Simulation summary

Crystal; Space group; Theory; Remark; Mixing energy relative to RbKAg2Te2 and RbCsAg2Te2 in the P-3m1 structure [meV atom⁻¹]
ordered Rb0.5Cs0.25K0.25AgTe; C2/m; vdW-DF3-opt1; doubtful: it includes the strain energy of another functional's geometry; 8.180